ωB97X-D3(BJ) gives gaseous HfH2Cl2 (name: dichlorodihydridohafnium) a Hirshfeld atomic charge of Hf of 0.68 e, a Hirshfeld atomic charge of each H of -0.17 e and a Hirshfeld atomic charge of each Cl of -0.17 e. ωB97X-D3(BJ) predicts that gaseous HfF4(NH3)⁻ (doublet, in loosely held pieces, anion of: amminetetrafluorohafnium) (remark: the ion is at best metastable) has a Hirshfeld atomic charge of Hf of 0.48 e, a Hirshfeld q$_{min}$(F) of -0.36 e, a highest Hirshfeld charge on any F atom of -0.34 e, a Hirshfeld spin density on Hf of 0.91 and a Hirshfeld spin population ρ$_{spin}$ of each F of 0.02. ωB97X-D3(BJ) gives gaseous HfBr3⁺ (singlet, cation of: hafnium tribromide) a Hirshfeld atomic charge of Hf of 0.93 e and a Hirshfeld atomic charge of each Br of 0.02 e. ωB97X-D3(BJ) gives gaseous Hf(OiPr)3⁺ (singlet, cation of: triisopropoxohafnium) a Hirshfeld atomic charge of Hf of 1.17 e and a Hirshfeld charge on each isopropoxo ligand of -0.05 e.